[PET-OMat-S (machine-learned potential)] MgCdAs4 (space group P2221), 2 + 2 superlattice: heat of formation = -0.2 eV per atom